Q: What does r²SCAN give for CaZrO3 (R3c)?
A: The mass per unit volume is 4.50 g/cm³ and the atomisation energy per atom is 6.84 eV atom⁻¹.
Experimentally, CaZrO3 (perovskite type, Pnma) has a density of 4.621 g/cm³ (X-ray cell volume).

Task: estimate the GGA-PBEsol result for the (112) surface of CaNbO3 (Pnma).
Answer: workfunction 2.91 eV

Task: estimate the r²SCAN result for orthorhombic SrLa2CuO5 (#58).
Answer: E_f -2.75 eV atom⁻¹

Q: What does r²SCAN give for monoclinic TmSc3O6 (#11)?
A: The volume per atom is 11.6 A^3/atom.